[DFT-r2SCAN] PdNi5 (P-62m), on the lattice of MnNi5: magnetization M = 0.66 μB per atom